| compound | system | theory | force pulling the Mo back (at 8.64 fs) [eV/Å] | force pulling the Mo back (at 18.78 fs) [eV/Å] | force pulling the Mo back (at 28.39 fs) [eV/Å] | force pulling the Mo back (at 40.42 fs) [eV/Å] | force pulling the Mo back (at 53.16 fs) [eV/Å] | force pulling the Mo back (at 64.91 fs) [eV/Å] |
|---|---|---|---|---|---|---|---|---|
| monolayer of MoS2, then modified (S replaced by O: 2.9 per nm²) | recoil ejection of Mo from the surface, kick along the outward normal to the Mo atom, which has 4 Mo-S and 2 Mo-O bonds to the surface and lies 1.66 Å below the highest atom, 1.40 nm² cell at 0 K, one trajectory after a recoil of 19.8 eV | r²SCAN molecular dynamics | 10.58 | 5.70 | 1.40 | 2.13 | 3.60 | 4.61 |